crystal; case; functional; remark; result
freestanding ZrO₂ membrane with (100) faces and 8 cation layers, derived from the tetragonal P42/nmc polymorph; HCl adsorbed on both surfaces at 3 per 37 Å² each, indexed to lattice parameters 3.6, 3.6 and 5.2 Å; r²SCAN+rVV10; "not checked against measurements; some molecules are loosely bound and turn easily; sensitive to the arrangement of H; the k-mesh can miss a band edge"; "ionisation energy (mean of both faces) 7.88 eV; electron affinity (mean of both faces) 3.85 eV; calculated band gap (counting any surface states) 4.03 eV"
vacuum-separated HfO₂ (100) slab containing 6 cation planes and constructed from the non-centrosymmetric orthorhombic structure (space group Pca2_1); polar axis along [001], (2×1) surface cell, no adsorbates; one-shot HSE06 on r²SCAN+rVV10 orbitals and geometries; "this method missed its lab check; the k-mesh can miss a band edge"; ionisation energy (from the bulk band edge, mean of both faces) 8.79 eV
vacuum-separated Hf₀.₅Zr₀.₅O₂ (110) slab containing 8 cation planes and constructed from the non-centrosymmetric orthorhombic structure (space group Pca2_1); polarization along the c axis, alternating Hf/Zr layers, coverage of 1 HCl per 37 Å² on each surface; one-shot HSE06 on r²SCAN+rVV10 orbitals and geometries; "this method missed its lab check; sensitive to the arrangement of H; the k-mesh can miss a band edge"; ionisation energy (from the bulk band edge, mean of both faces) 8.87 eV